Simulation summary

According to HSE06, intermetallic Y6RuRh5(010) surface (space group Cmmm) (21.5 Å thick film) has a WF of 3.5 eV.
According to HLE17, tantalum tungsten molybdenum oxide (Ta2WMoO11) (space group R3m) has an electron band mass of 0.81 m_e.
According to PBEsol, neutral V_Pd in barium palladium bismuth phosphide (BaPd4BiP2) (space group P4/mmm) (32-atom supercell) has a DOS near E_F (about ±0.4 eV) of 0.564 states/eV per atom.
According to HSE12s, a neutral Hf-on-Sn antisite (site 1 of 2) in a sheet of HfNbSn2S8 (36-atom cell) has a DOS near E_F (about ±0.4 eV) of 0.229 states/eV per atom.
At the PBEsol level, neutral Pt_i in strontium platinum oxide (SrPt2O6) (space group P-31m) (27-atom supercell) shows a DOS near E_F (about ±0.4 eV) of 0.452 states/eV per atom.
At the r²SCAN level, neutral V_C (site 2 of 2) in HfTi6SiC4 (space group P-6m2) (48-atom supercell) shows a DOS near E_F (about ±0.4 eV) of 0.472 states/eV per atom.
At the HSE06 level, neutral v_B (7-fold site) in vanadium boride (VB3) (space group C2/m) (24-atom supercell) shows a DOS near E_F (about ±0.4 eV) of 0.207 states/eV per atom.
At the PBEsol level, Bi_S (site 3 of 3) in Cu3SbS4 (space group Pmn21) (site fraction 1/16) shows an energy of substitution of 1.1 eV.